| Formula | Symmetry | Case | Theory | Remark | Result | observed |
|---|---|---|---|---|---|---|
| vysotskite (PdS) | - | Br substituting for S (Br_{S}), 1 in 16 | DFT-HSE06 | - | computed largest Eg near the Fermi energy 0.662 eV; computed E_LUMO − E_HOMO 0.000 eV | PdS (P42/m): band gap 1.6 eV (approximate, n-type) |
| 3C-AlN | - | Te substituting for Al (Te_{Al}), 1 in 27 | MACE-MPA-0 (machine-learned potential) | - | ΔE_sub 6.9 eV | - |
| V2W | Fd-3m | - | DFT-r2SCAN | - | unit cell dimension a 6.961 Å | - |
| TlPtAsO6 | P312 | (11-20) surface, 10.2 Å film | DFT-r2SCAN | - | specific surface energy 1.5 J/m^2 | - |
| Mg3IrAu2 | P4/mmm | (110) surface, 4.4 Å film | DFT-HSE06 | - | computed electronic band gap 0.0 eV | - |
| La3RuIn | - | film, in (10-10) orientation,, about 13 Å thick (on the ordered crystal's own axes), with Y for the outermost La | DFT-PBEsol | - | electron work function 3.1 eV | - |
| ceria (CeO2) | - | K substituting for Ce (K_{Ce}), 1 in 8 | DFT-PBEsol | - | unit cell dimension a 5.448 Å; avg. dopant–NN distance (8 neighbors) 2.565 Å; relative variation of the volume per atom 2.778 % | - |
| Cd3Hg2STe4 | R3m | (11-20) surface, 9.0 Å film | EV93 | - | ionization energy 5.0 eV | - |
| Nb4GaC2P | P-6m2 | neutral Nb self-interstitial (Nb_{i}), 32-atom cell, from the pure elements | DFT-HSE06 | doubtful: it includes the strain energy of another functional's geometry | defect formation energy 1.5 eV | - |
| BaSrBi2O5 | Pnma | - | DFT-r2SCAN | - | mean interatomic distance between barium and its 6 nearest neighbouring atoms 2.736 Å | - |
| cubic spinel ZnGa2O4 | - | Pb substituting for Ga (Pb_{Ga}), 1 in 8 | DFT-PBEsol | - | ΔE_sub 4.4 eV | - |
| BaCa2Br6 | P-31m | (11-20) surface, 3.7 Å film | DFT-PBEsol | - | E_vac − E_CBM 2.5 eV | - |
| ZrRh5Al4 | - | film, in (101) orientation,, about 9 Å thick (on the ordered crystal's own axes), with Ga for the outermost Al | DFT-r2SCAN | - | electron work function 3.9 eV | - |
| TiNi2Al | P63/mmc | Zn substituting for Al (Zn_{Al}), 1 in 8 | DFT (LDA) | - | density of states N(E) averaged over approximately EF ± 0.4 eV 0.707 states/eV per atom | - |
| CsGaP | Immm | Si substituting for P, 1 in 10 | DFT-PBEsol | - | density of states N(E) averaged over approximately EF ± 0.4 eV 0.257 states/eV per atom | - |
| PdTeO3 | P21/m | 2D sheet, 1 layer | DFT-HSE06 | - | E_vac − E_CBM 2.9 eV | - |
| Ta2AlRh5 | Fmm2 | close pair | DFT-PBEsol | - | density of states N(E) averaged over approximately EF ± 0.4 eV 0.389 states/eV per atom; E_int of the pair (< 0 for attraction) 0.644 eV | - |
| Ta3V8Au | P3m1 | Sc substituting for Ta (Sc_{Ta}) (next to 3 Au, 1 Ta and 12 V), 16.7% Sc | DFT-r2SCAN | - | unit cell dimension a 5.037 Å; c 8.149 Å; avg. dopant–NN distance (16 neighbors) 2.992 Å; relative variation of the volume per atom 1.006 % | - |
| Mg2LaZn4 | I4/mmm | neutral missing Mg atom (v_{Mg}), 28-atom cell | DFT-PBEsol | - | density of states N(E) averaged over approximately EF ± 0.4 eV 0.473 states/eV per atom | - |
| Au3In4 | C2/m | - | r2SCAN+SOC | - | density of states N(E) averaged over approximately EF ± 0.4 eV 0.347 states/eV per atom | - |
| Nb10Si6C | P-31m | neutral Nb self-interstitial (Nb_{i}), 34-atom cell | r2SCAN+SOC | - | density of states N(E) averaged over approximately EF ± 0.4 eV 0.456 states/eV per atom | - |
| Pt3Te2 | R32 | (10-11) surface, 14.1 Å film | DFT-HSE06 | doubtful: it includes the strain energy of another functional's geometry | specific surface energy 0.6 J/m^2 | - |
| Nb3Ru | Immm | (010) surface, 9.0 Å film | DFT-r2SCAN | - | specific surface energy 2.4 J/m^2 | - |
| Sr2TiPtO6 | I4/m | (100) surface, 5.5 Å film | HISS | doubtful: it includes the strain energy of another functional's geometry | specific surface energy 1.4 J/m^2 | - |
| CuBi4Te7 | P-3m1 | Sn substituting for Bi (Sn_{Bi}) (site 2 of 2), 1 in 12 | DFT (LDA) | - | density of states N(E) averaged over approximately EF ± 0.4 eV 0.469 states/eV per atom | - |
| NbW | Amm2 | (110) surface, 8.3 Å film | DFT-r2SCAN | - | specific surface energy 3.2 J/m^2 | - |
| Sn4GeTe5 | I4 | (110) surface, 13.9 Å film | DFT-HSE06 | - | specific surface energy 0.2 J/m^2 | - |
| Ga2AlN2As | Pm | neutral missing N atom (v_{N}) (site 2 of 4), 24-atom cell | DFT-HSE06 | - | density of states N(E) averaged over approximately EF ± 0.4 eV 0.083 states/eV per atom | - |
| Ti2Mo2Ru | I4/mmm | - | DFT-PBEsol | - | lowest optical phonon frequency at Γ (imaginary shown as negative) 126.4 cm⁻¹ | - |
| Zn3S2Te | R3m | - | DFT-HSE06 | - | computed largest Eg near the Fermi energy 1.324 eV; computed E_LUMO − E_HOMO 1.324 eV | - |
| IrRh4 | R-3m | (10-11) surface, 4.6 Å film | DFT-HSE06 | doubtful: it includes the strain energy of another functional's geometry | specific surface energy 2.7 J/m^2 | - |
| Te5S | P1 | - | rVV10 | - | B0 25 GPa | - |